tetragonal Na$_{8}$PdBi$_{7}$Sb$_{2}$ (P4/mmm, no. 123)
functional: r2SCAN+rVV10
spectral width of the hyperbolic region: 1.53 eV
CIELAB chroma: 1
lightness in CIE L*a*b* colour space: 84
colour coordinate a*: -1
b* color value (+ yellow, − blue): 1
lowest plasma energy ħω_p over all polarisations: 1.21 eV